Calculated properties

Nb4Mo3Ru (space group Pmmm), (0 1 0) surface / r2SCAN meta-GGA / surface energy: 2.75 J/m²
Sr2Nb2O7 (space group Cmc21), (010) surface / r2SCAN meta-GGA / surface energy: 0.46 J/m²